First-principles data

| formula | case | theory | remark | result |
|---|---|---|---|---|
| bare monoclinic HfO2(001) | P atom (bonded to 3 H, and to Hf of the surface) of intact adsorbed PH3, coverage 0.95 per nm² | r2SCAN ΔSCF on r2SCAN+rVV10 geometries | not checked against measurements; the surface is metastable, as it has a lower form | P 2p3/2 binding energy shift relative to P bonded to 3 H in gas-phase PH3 -0.03 eV; initial-state part of BE(P 2p3/2) − BE(2p3/2 of P bonded to 3 H in PH3 gas) 1.69 eV; P 2p3/2 BE shift due to final-state effects, referenced to P with 3 bonded H neighbors in PH3 vapor -1.72 eV |
| clean GaN(10-10) surface | P atom (bonded to 3 H, and to Ga of the surface) of intact adsorbed PH3, adsorbed at a surface density of 1.01 × 10¹⁴ per cm² | PBEsol ΔSCF on r2SCAN+rVV10 geometries | not checked against measurements | P 2p3/2 binding energy shift relative to P bonded to 3 H in gas-phase PH3 -0.31 eV |